Simulation summary

Crystal & Case & Theory & Remark & Intensity-weighted mean harmonic frequency [cm^-1] \\
\hline
α-cristobalite SiO2(101) with 4.9 single silanols per nm² & band of the skeletal bend at CH bonded to two C and Ru (mixed with the antisymmetric Ru-C stretch of CH bonded to two C and Ru; the lower in wavenumber of 2 such; 2 modes per cell) at the reacting site before the step O-Ru(C5H5)* + H2O + H2O → O-Ru(OH)* + CpH + H2O (earlier: RuCp2 binds at O-H and loses Cp as CpH), 1.6 nm² cell & GGA-PBEsol & such values missed their lab check in r2SCAN+rVV10 & 567 \\